Simulation summary

oxygen interstitial (O_i) in a-In-Ga-Zn-O with In:Ga:Zn = 1:3:6, at a site where it rests at charge 0 as a peroxide ion, with O bonded to Ga at 1.92 Å, Zn at 2.02 Å, and O bonded to Zn at 2.05 Å, Zn at 2.06 Å, In at 2.65 Å, Fermi level at the conduction band minimum, against ½O2 by r²SCAN (remark: a learned potential made the glass; not checked against measurements, and a related check on crystals missed; a single hole may be bound too weakly; one site in one model) -> formation energy in charge state -1 -0.01 eV
rutile GeO₂ in P4₂/mnm, tetragonal, Moᵢ migration, path: the lowest for long-range travel along one line, charge +2 by r²SCAN (remark: a rival form or path lies close; the supercell may bias an open shell's anisotropy; not checked against measurements) -> strain derivative of the migration barrier for biaxial strain in the (001) plane (tensile positive) -80 meV/%, (∂Em/∂ε)_min over orientations, uniaxial stress along [100], tension positive -62 meV/%, (∂Em/∂ε)_max over orientations, uniaxial stress along [100], tension positive 19 meV/%